Simulation summary

- Rb3NO2Br2 (P1): r²SCAN+rVV10 ΔHf -1.5 eV atom⁻¹
- Cu2BaSb2 (P4/nmm): DFT (r2SCAN) volumetric mass density 7.14 g/cc, E_hull (compound itself excluded from the hull) -9 meV/atom, cohesive energy of the solid 3.53 eV atom⁻¹, N(EF) 0.32 per eV per atom